formula & symmetry & system & theory & remark & result \\
\hline
Ti$_{2}$Sn$_{3}$S$_{4}$Se$_{6}$ & Cm & - & HSE06+D3(BJ) & - & calculated E$_{g}$ 0.9 eV \\
Mg$_{3}$CdZnS$_{3}$Se$_{2}$ & Cm & - & hybrid DFT (HSE06) & - & formation energy from the elements -1.2 eV per atom \\
Ti$_{5}$Cu$_{2}$Al$_{3}$ & P$\bar{1}$ & V$_\text{Cu}$[0], relative to the pure elements, supercell of 30 atoms & rev-vdW-DF2 & doubtful: it includes the strain energy of another functional's geometry & formation energy 1.9 eV \\
BaNb$_{6}$AgO$_{9}$ & Cm & small pair separation & DFT (r2SCAN) & doubtful: the reference from which the result counts may be unsound & pair interaction energy (negative = attractive) -0.726 eV \\